First-principles data

## Nb5Ru6Pd (001) surface (Immm), 19.1 Å slab
hybrid DFT (HSE06) results
computed band gap: 0.00 eV

## RbHoS2 (11-20) surface (R-3m), 4.0 Å slab
DFT (r2SCAN) results
remark: not the ground state; doubtful
computed band gap: 1.75 eV

## CaNiSiGe2 (I4mm), (100) surface, 8.4 Å film
hybrid DFT (HSE06) results
computed band gap: 0.00 eV

## KLiCu2Br4 (001) surface (I222), 8.3 Å slab
hybrid DFT (HSE06) results
computed band gap: 3.85 eV

## PtAg5 (P4/mmm), (110) surface, 4.0 Å film
r²SCAN+SOC results
computed band gap: 0.00 eV

## Cu2InAlTe4 (100) surface (I-4), 6.1 Å slab
DFT (r2SCAN) results
computed band gap: 0.99 eV

## CaLa4Ag5 (110) surface (P4/mmm), 7.8 Å slab
DFT-PBEsol results
computed band gap: 0.00 eV

## Pd7PbAs2 (Fmmm)
DFT (r2SCAN) results
computed band gap: 0.00 eV

## ZrTa2SiC4 (P3m1)
hybrid DFT (HSE06) results
computed band gap: 0.00 eV

## CoSn4 (P4/nbm)
hybrid DFT (HSE06) results
computed band gap: 0.00 eV

## HfIrCoAl (110) surface (F-43m), 8.7 Å slab
hybrid DFT (HSE06) results
computed band gap: 0.00 eV

## La2RhAl4Ge2 (I4/mmm)
DFT-PBEsol results
computed band gap: 0.00 eV

## GaSbO4 (gallium antimonate) (Pnc2)
DD-r²SCANH results
computed band gap: 4.00 eV

## La6InPb2 (P-62m)
hybrid DFT (HSE06) results
computed band gap: 0.00 eV

## NbRhNi2 (Pmmn), (001) surface, 4.6 Å film
DFT-PBEsol results
computed band gap: 0.00 eV

## Nb2BAs (P63/mmc)
hybrid DFT (HSE06) results
computed band gap: 0.00 eV

## Sc3Ru2IrAl3 (10-10) surface (P-62m), 11.7 Å slab
hybrid DFT (HSE06) results
computed band gap: 0.00 eV

## PoSbBr (P3m1), 2D sheet, number of layers: 1
r²SCAN+D3(BJ) results
computed band gap: 1.38 eV

## Rb2TcBr2I4 (001) surface (C2/m), 6.3 Å slab
DFT-PBEsol results
computed band gap: 0.00 eV

## Pt2Ni8Ga (C2/m)
HISS results
computed band gap: 0.00 eV

## FeCo8 (I4/mmm)
hybrid DFT (HSE06) results
computed band gap: 0.00 eV

## Ca3La2 (R-3m), (11-20) surface, 3.7 Å film
DFT-PBEsol results
computed band gap: 0.00 eV

## Ni4Au2Sn7, (001)-cut slab, approximately 8 Å thick, indexed in the ordered unit cell, with In on the outermost Sn sites
HSEsol results
computed band gap: 0.00 eV

## Si3CSn2 (010) surface (Cm), 5.8 Å slab
optB88-vdW results
computed band gap: 0.00 eV

## Ge2S3Se, 2D sheet
HSE12 results
computed band gap: 1.08 eV

## Mg4Au3As (10-10) surface (R-3m), 5.3 Å slab
DFT-PBEsol results
computed band gap: 0.00 eV

## Nb5W2 (100) surface (I4/mmm), 4.8 Å slab
optPBE-vdW results
computed band gap: 0.00 eV

## ScPtAgIn, (110)-cut slab, approximately 12 Å thick, with Au on the outermost Ag sites
DFT-PBEsol results
computed band gap: 0.00 eV

## Ba4IrCuZn2 (P-6m2), (11-20) surface, 8.9 Å film
HSEsol results
computed band gap: 0.00 eV

## ZrAgSi2 (P4/nmm)
DFT-PBEsol results
computed band gap: 0.00 eV

## BSeS (P-1)
r²SCAN+D3(BJ) results
computed band gap: 1.99 eV

## La3Ni3Ge2 (Cmcm)
DFT (LDA) results
computed band gap: 0.00 eV